BiRh4Zr4Sb3 in P-43m was studied in SCAN (remark: doubtful: it includes the strain energy of another functional's geometry), where its ΔH_mix relative to ZrRhSb (F-43m) and ZrRhBi (F-43m) equals 1.460 meV/atom.